Calculated properties

Crystal	Space group	Functional	Formation enthalpy [eV/atom]
NaCdP	P63/mmc	r2SCAN	-0.4
LiCd2AlTe4	I-4	HSE06	-0.7
Sr<sub>2</sub>Y<sub>2</sub>Se<sub>5</sub>	No. 62	r2SCAN+rVV10	-2.3
Pd<sub>3</sub>InSi<sub>4</sub>	No. 12	r2SCAN	-0.3
ZrNb2Fe4Ni	R3m	r2SCAN	-0.1
BiVO4	R3m	r2SCAN	-2.0
ReCoCu<sub>2</sub>AuGe	No. 1	r2SCAN	0.0
Nb2V4InSn	Amm2	r2SCAN	-0.1